We ran GGA-PBE on Sn2SSe (space group Pmm2) (-0.75% uniaxial strain along [001]) and found that its longest center-to-vertex distance in the Sn coordination polyhedron is 3.227 Å and its ⟨ε⊥⟩ is 0.181 %.
When SnRb2O2 (space group P2_12_12_1, #19) (biaxially strained by -0.5% in the (001) plane) is calculated with GGA-PBE, the longest center-to-vertex distance in the Sn coordination polyhedron is 2.116 Å and the out-of-plane strain normal to (001) is 0.162 %.
When SnZnCu2SSe3 (space group Cm, #8) (biaxially strained by +3% in the (001) plane) is calculated with GGA-PBEsol, the longest center-to-vertex distance in the Sn coordination polyhedron is 2.601 Å and the out-of-plane strain normal to (001) is -3.913 %.
When Cd2Sn2SeTe3 (space group Pmm2, #25) (-2.4% axial strain in the [001] direction) is calculated with rev-vdW-DF2, the longest center-to-vertex distance in the Sn coordination polyhedron is 3.132 Å and the ⟨ε⊥⟩ is 0.680 %.
We ran rev-vdW-DF2 on Sn2SiS4 (space group P21/c) (+3% uniaxial strain along [010]) and found that its longest center-to-vertex distance in the Sn coordination polyhedron is 2.832 Å and its ⟨ε⊥⟩ is -0.803 %.
We ran GGA-PBE on Sn2Au2CuAg (space group Immm, #71) (biaxially strained by -2% in the (010) plane) and found that its longest center-to-vertex distance in the Sn coordination polyhedron is 3.113 Å and its out-of-plane strain normal to (010) is 2.656 %.
When Sn4Cu3Au (space group P2/m, #10) (at p = 3 GPa) is calculated with GGA-PBE, the longest center-to-vertex distance in the Sn coordination polyhedron is 2.832 Å and the volume strain εV is -3.582 %.
When SnGeSi2O8 (space group Pm) (+1.6% uniaxial strain along [001]) is calculated with r²SCAN, the longest center-to-vertex distance in the Sn coordination polyhedron is 2.094 Å and the ⟨ε⊥⟩ is -0.533 %.
When Sn3HfS8 (space group P2/m, #10) (biaxially strained by -0.5% in the (001) plane) is calculated with PBE+D3(BJ), the longest center-to-vertex distance in the Sn coordination polyhedron is 2.618 Å and the out-of-plane strain normal to (001) is 0.347 %.
We ran GGA-PBEsol on SnSb (space group Pmna, #53) and found that its longest center-to-vertex distance in the Sn coordination polyhedron is 3.131 Å.
We ran GGA-PBE on SnCu2BaSe4 (space group Ama2, #40) (biaxially strained by -1% in the (001) plane) and found that its longest center-to-vertex distance in the Sn coordination polyhedron is 2.606 Å and its out-of-plane strain normal to (001) is 0.640 %.
We ran GGA-PBEsol on SnAu6Ge (space group Pmm2, #25) (biaxially strained by -1.6% in the (001) plane) and found that its longest center-to-vertex distance in the Sn coordination polyhedron is 2.969 Å and its out-of-plane strain normal to (001) is 2.401 %.